tetragonal NaTaO₃(100) surface in P4/mbm, no. 127 by band alignment (HSE06, as a correction to r2SCAN+rVV10) (remark: about 0.3 eV more on a face of like energy; a learned potential puts a cut that couldn't be used 0.14 J/m² lower) => limiting barrier from silicon by HSE06 0.43 eV, barrier for electrons from silicon by HSE06 at the most stable face 0.43 eV
perovskite HoVO₃(121) surface by band alignment (HSE06, as a correction to r2SCAN+rVV10) (remark: 4f levels left out) => limiting barrier from silicon by HSE06 -0.24 eV, barrier for holes from silicon by HSE06 at the most stable face -0.24 eV, barrier for electrons from silicon by HSE06 at the most stable face 1.47 eV
GaSiO3 in P-31m, (10-11) surface by band alignment (HSE06, as a correction to r2SCAN+rVV10) (remark: about 0.7 eV less on a face of like energy) => limiting barrier from silicon by HSE06 2.12 eV, barrier for holes from silicon by HSE06 at the most stable face 2.12 eV
YCuTe2 in P2/m, (100) surface by band alignment (HSE06, as a correction to r2SCAN+rVV10) => limiting barrier from silicon by HSE06 -0.23 eV, barrier for holes from silicon by HSE06 at the most stable face -0.21 eV, barrier for electrons from silicon by HSE06 at the most stable face -0.23 eV
gamma-Sn₃N₄(100) surface by band alignment (HSE06, as a correction to r2SCAN+rVV10) (remark: about 0.6 eV less on a face of like energy) => limiting barrier from silicon by HSE06 -0.15 eV, barrier for electrons from silicon by HSE06 at the most stable face -0.15 eV
double perovskite Ba₂ScTaO₆(100) surface in Fm3̄m, no. 225 by band alignment (HSE06, as a correction to r2SCAN+rVV10) (remark: from the mean of two faces 2.3 eV apart) => limiting barrier from silicon by HSE06 0.23 eV, barrier for holes from silicon by HSE06 at the most stable face 0.23 eV, barrier for electrons from silicon by HSE06 at the most stable face 3.34 eV